O vacancy with added H and F near the interface of amorphous Al2O3 on amorphous InGaZnO4, d_int = 0.7 Å (in a-InGaZnO4, from interface #2) / TASK (remark: one site in one model; one charge is only metastable; an unsure charge correction; the same calculation in HSE06 missed its lab check) / transition level above valence band of amorphous InGaZnO4 (+2/+1): 5.08 eV
V_O defect in the interface region of a-SiO2 on a-InGaZnO4, 0.1 Å from interface 2 in a-SiO2, coordinated by 2 In and 1 Si / HISS (remark: one site in one model; a metastable level in HSE06; the same calculation in HSE06 missed its lab check) / transition level above valence band of amorphous InGaZnO4 (+1/0): 2.04 eV
oxygen-vacancy–hydrogen complex near the interface of an amorphous HfO2 film on amorphous InGaZnO4, d_int = 2.4 Å (in a-InGaZnO4, from interface #1) / DFT (r2SCAN) (remark: one site in one model; one charge is only metastable; the glass itself may hold the carrier; the passivant doesn't stay bonded at the defect; includes a wider rearrangement of the stack; its depth differs with its charge; the same calculation in HSE06 missed its lab check) / transition level above valence band of amorphous InGaZnO4 (+3/+1): 2.36 eV